Calculated properties

| Compound | Symmetry | Functional | Result |
|---|---|---|---|
| Ga5Sn | #65 | r2SCAN | interband ε2 (0.5 eV) 96; interband ε2 (0.75 eV) 53; interband ε2 (1 eV) 49; interband ε2 (1.25 eV) 54; interband ε2 (1.5 eV) 47; interband ε2 (2 eV) 25 |
| RbKZn2As2 | P-3m1 | r2SCAN+rVV10 | field gradient Vzz (As) -5.84 ×10²¹ V/m²; field gradient's asymmetry (As) 0.00; quadrupole coupling size (As) 43.9 MHz; highest NQR line (As) 22.0 MHz |